Calculated properties

| compound | symmetry | method | result |
|---|---|---|---|
| AlB2-type TaB2 | P6/mmm | r2SCAN meta-GGA | current spin polarization (I_maj − I_min)/(I_maj + I_min) 0.00 %; min. plasma freq. over all directions 9.35 eV; highest Drude plasma frequency along any direction 9.64 eV; ρ0λ 5.8 10⁻¹⁶ Ω m²; ρ0λ along the optimal transport axis 5.6 10⁻¹⁶ Ω m²; highest ρλ among the transport axes 5.9 10⁻¹⁶ Ω m² |
| cubic In3Br4 | Pm-3m, cubic | r2SCAN+rVV10 | current spin polarization (I_maj − I_min)/(I_maj + I_min) 0.00 %; RMS Fermi velocity vF,rms 6.22 10⁵ m/s; min. plasma freq. over all directions 3.31 eV; ρ0λ 28.4 10⁻¹⁶ Ω m²; ρ0λ along the optimal transport axis 28.4 10⁻¹⁶ Ω m²; highest ρλ among the transport axes 28.4 10⁻¹⁶ Ω m² |
| trigonal HgSbTeO6 | P312, trigonal | r2SCAN+rVV10 | current spin polarization (I_maj − I_min)/(I_maj + I_min) 0.00 %; RMS Fermi velocity vF,rms 4.52 10⁵ m/s; min. plasma freq. over all directions 1.64 eV; ρ0λ 35.4 10⁻¹⁶ Ω m²; ρ0λ along the optimal transport axis 28.1 10⁻¹⁶ Ω m²; highest ρλ among the transport axes 74.2 10⁻¹⁶ Ω m² |
| tetragonal CuAg2Zn3 | P4/mmm, tetragonal | r2SCAN meta-GGA | current spin polarization (I_maj − I_min)/(I_maj + I_min) 0.00 %; min. plasma freq. over all directions 8.53 eV; highest Drude plasma frequency along any direction 8.74 eV; ρ0λ 8.9 10⁻¹⁶ Ω m²; ρ0λ along the optimal transport axis 8.5 10⁻¹⁶ Ω m²; highest ρλ among the transport axes 9.9 10⁻¹⁶ Ω m² |
| tetragonal bismuth antimonide | I4mm, tetragonal | r2SCAN+rVV10 | current spin polarization (I_maj − I_min)/(I_maj + I_min) 0.00 %; RMS Fermi velocity vF,rms 7.16 10⁵ m/s; min. plasma freq. over all directions 0.48 eV; ρ0λ 139.5 10⁻¹⁶ Ω m²; ρ0λ along the optimal transport axis 97.6 10⁻¹⁶ Ω m²; highest ρλ among the transport axes 990.4 10⁻¹⁶ Ω m² |
| rhombohedral KSr3Ti2Ta2O12 | R-3m, rhombohedral | r2SCAN meta-GGA | current spin polarization (I_maj − I_min)/(I_maj + I_min) 0.00 %; min. plasma freq. over all directions 0.65 eV; highest Drude plasma frequency along any direction 2.21 eV; ρ0λ 53.8 10⁻¹⁶ Ω m²; ρ0λ along the optimal transport axis 38.0 10⁻¹⁶ Ω m²; highest ρλ among the transport axes 323.0 10⁻¹⁶ Ω m² |
| monoclinic ScIn4S7 | C2/m, monoclinic | r2SCAN+rVV10 | current spin polarization (I_maj − I_min)/(I_maj + I_min) 0.00 %; RMS Fermi velocity vF,rms 3.39 10⁵ m/s; min. plasma freq. over all directions 0.97 eV; ρ0λ 49.3 10⁻¹⁶ Ω m²; ρ0λ along the optimal transport axis 30.7 10⁻¹⁶ Ω m²; highest ρλ among the transport axes 147.1 10⁻¹⁶ Ω m² |
| Sn2Sb | P-3m1 | r2SCAN+rVV10 | current spin polarization (I_maj − I_min)/(I_maj + I_min) 0.00 %; RMS Fermi velocity vF,rms 13.07 10⁵ m/s; min. plasma freq. over all directions 8.64 eV; ρ0λ 8.8 10⁻¹⁶ Ω m²; ρ0λ along the optimal transport axis 8.3 10⁻¹⁶ Ω m²; highest ρλ among the transport axes 9.0 10⁻¹⁶ Ω m² |
| cubic CsBiInCl6 | F-43m, cubic | r2SCAN meta-GGA | current spin polarization (I_maj − I_min)/(I_maj + I_min) 0.00 %; min. plasma freq. over all directions 2.56 eV; highest Drude plasma frequency along any direction 2.56 eV; ρ0λ 47.4 10⁻¹⁶ Ω m²; ρ0λ along the optimal transport axis 47.4 10⁻¹⁶ Ω m²; highest ρλ among the transport axes 47.4 10⁻¹⁶ Ω m² |
| CdIn5O8 | F-43m | r2SCAN+rVV10 | current spin polarization (I_maj − I_min)/(I_maj + I_min) 0.00 %; RMS Fermi velocity vF,rms 7.38 10⁵ m/s; min. plasma freq. over all directions 2.93 eV; ρ0λ 43.8 10⁻¹⁶ Ω m²; ρ0λ along the optimal transport axis 43.8 10⁻¹⁶ Ω m²; highest ρλ among the transport axes 43.8 10⁻¹⁶ Ω m² |
| tetragonal Pt2Ag4Zn | I4/mmm, tetragonal | r2SCAN meta-GGA | current spin polarization (I_maj − I_min)/(I_maj + I_min) 0.00 %; min. plasma freq. over all directions 7.44 eV; highest Drude plasma frequency along any direction 7.72 eV; ρ0λ 9.9 10⁻¹⁶ Ω m²; ρ0λ along the optimal transport axis 9.3 10⁻¹⁶ Ω m²; highest ρλ among the transport axes 11.5 10⁻¹⁶ Ω m² |
| MoZn3Ga3 | R-3m | r2SCAN meta-GGA | current spin polarization (I_maj − I_min)/(I_maj + I_min) 0.00 %; min. plasma freq. over all directions 5.11 eV; highest Drude plasma frequency along any direction 5.81 eV; ρ0λ 11.9 10⁻¹⁶ Ω m²; ρ0λ along the optimal transport axis 10.2 10⁻¹⁶ Ω m²; highest ρλ among the transport axes 13.1 10⁻¹⁶ Ω m² |